First-principles data

Li4SSe [#123], (101)-oriented surface, film 10.0 angstroms in thickness | HSE06 | computed bandgap energy 4.1 eV